Q: What does LAK with a full core hole on r²SCAN geometries give for an O atom (neighbours In at 2.07 Å (which has 5 O), In at 2.15 Å (5 O), In at 2.21 Å (6 O), In at 2.30 Å (6 O)) in amorphous In2O3 (defect-free quenched configuration #5, spectral broadening 1 eV, measured ZnO peak used as the energy calibration standard) (remark: such values missed their lab check; a learned potential made the glass)?
A: The leading-edge position of the O K-edge XAS at σ_abs = 0.25 Mb is 531.32 eV, the spectral centroid Ec of the oxygen K-edge absorption in the range 528 to 548 eV is 538.51 eV, the O K-edge XAS peak position (1st of 3 peaks) is 532.9 eV, the photon energy of O K-edge absorption peak 2 of 3 is 537.8 eV and the O K-edge XANES peak position (peak 3 of 3) is 540.8 eV.

Q: What does LAK with a full core hole on r²SCAN geometries give for an O atom (neighbours Ga at 1.84 Å (which has 4 O), Zn at 1.92 Å (4 O), In at 2.26 Å (5 O)) in amorphous multicomponent oxide with In, Ga and Zn cations in a mole ratio of 1:4:1 (defect-free quenched configuration #5, spectral broadening 1 eV, measured ZnO peak used as the energy calibration standard) (remark: such values missed their lab check; a learned potential made the glass)?
A: The leading-edge position of the O K-edge XAS at σ_abs = 0.25 Mb is 531.91 eV, the spectral centroid Ec of the oxygen K-edge absorption in the range 528 to 548 eV is 538.40 eV, the O K-edge XAS peak position (1st of 4 peaks) is 533.8 eV, the photon energy of O K-edge absorption peak 2 of 4 is 535.1 eV, the O K-edge XANES peak position (peak 3 of 4) is 537.0 eV and the oxygen K-edge absorption peak energy (4th of 4 peaks) is 543.7 eV.